| Compound | Case | Theory | Remark | Bond strength as the dissociation enthalpy at T = 298 K [kJ/mol] |
|---|---|---|---|---|
| the gas-phase reaction Ag(C5Me5) → Ag + C5Me5 | - | r²SCAN-D4//PBE0-D3(BJ) | not checked against measurements | 108.9 |
| gas-phase reaction Ca(thd)2 → Ca(thd) + thd | thd: 2,2,6,6-tetramethyl-3,5-heptanedionato | r²SCAN-D4//PBE0-D3(BJ) | not checked against measurements | 512.1 |